r²SCAN+rVV10 on rescaled r²SCAN geometries gives hydrogen diffusing interstitially in titanium disilicide (TiSi2) (space group Fddd) (remark: not checked against measurements) an E_m (3D diffusion, without ZPE) of 0.47 eV and a ZPE-corrected 3D migration barrier (ZPE from r2SCAN) of 0.44 eV. DFT-r2SCAN predicts that phosphorus diffusing interstitially in ruthenium (Ru) (space group P6_3/mmc) (remark: not checked against measurements; the small cell strains the interstitial, raising its energy; the small cell strains the saddle, raising its energy) has an E_m (3D diffusion, without ZPE) of 1.02 eV and an activation barrier for 3D migration including zero-point vibrational energy of 0.99 eV. RPBE gives hydrogen diffusing interstitially in cobalt (Co) (space group P6_3/mmc) (ferromagnetic phase) (remark: this method missed its lab check on activation energies) an E_m (3D diffusion, without ZPE) of 0.52 eV and an activation barrier for 3D migration including zero-point vibrational energy of 0.56 eV. r²SCAN+rVV10 on rescaled r²SCAN geometries predicts that argon diffusing interstitially in titanium nitride (TiN) (space group Fm-3m) (at the energy minimum Ar displaces one N atom and sits on its lattice site) (remark: not checked against measurements; the small cell strains the interstitial, raising its energy; the small cell strains the saddle, raising its energy) has an E_m (3D diffusion, without ZPE) of 1.56 eV and a ZPE-corrected 3D migration barrier (ZPE from r2SCAN) of 1.56 eV. r²SCAN+rVV10 on rescaled r²SCAN geometries predicts that F migration by the interstitial mechanism in Ag (space group Fm-3m) (remark: not checked against measurements) has an E_m (3D diffusion, without ZPE) of 0.34 eV and a ZPE-corrected 3D migration barrier (ZPE from r2SCAN) of 0.34 eV. RPBE on rescaled r²SCAN geometries gives oxygen diffusing interstitially in tungsten (W) (space group Im-3m) (remark: the same calculation in r2SCAN missed its lab check on diffusivities) an E_m (3D diffusion, without ZPE) of 0.17 eV and a ZPE-corrected 3D migration barrier (ZPE from r2SCAN) of 0.14 eV. r²SCAN+rVV10 on rescaled r²SCAN geometries predicts that hydrogen diffusing interstitially in iridium oxide (IrO2) (space group P4_2/mnm) (remark: not checked against measurements) has an E_m (3D diffusion, without ZPE) of 1.79 eV and a ZPE-corrected 3D migration barrier (ZPE from r2SCAN) of 1.71 eV. RPBE on rescaled r²SCAN geometries predicts that H migration by the interstitial mechanism in Ni3Si (space group Pm-3m) (remark: not checked against measurements) has an E_m (3D diffusion, without ZPE) of 1.23 eV and a ZPE-corrected 3D migration barrier (ZPE from r2SCAN) of 1.23 eV.